When Sr2ZnPBi in Cmc21 (8 GPa) is calculated with PET-MAD-S 1.6+D3(BJ) (machine-learned potential), the volume is 24.5 Å³ per atom.
When TaW2SnS8 in P3m1 (uniaxially strained by +3% along [11-20]) is calculated with r2SCAN+D3(BJ), the volume is 19.7 Å³ per atom.
We ran r²SCAN on TaAg5Zn4 in P4/mmm and found that its volume is 15.9 Å³ per atom.
We ran Stillinger-Weber (force field) on HgZn3Se2Te2 in Pmm2 and found that its volume is 26.7 Å³ per atom.